DFT results

* single Ru adatom on Ta(110) with Pd in a quarter of its top layer: r2SCAN+rVV10 (remark: the added element's arrangement is assumed) energy change when the adatom swaps with a surface atom -1.017 eV